Computed values

[GGA-PBEsol] L10 PtFe (110), 5.7 Å film: surface energy = 2.54 J/m²
[GLLB-SC] BaNCSI [P21/m]: hole mass (harmonic mean over directions) = 0.962 m_e
[GGA-PBE] HfTiNbN3 (hafnium titanium niobium nitride) [C2]: density of states within about 0.4 eV of the Fermi level = 0.375 states/eV per atom
[optB88-vdW] TiWSi4 [F222]: volume = 14.2 Å³ per atom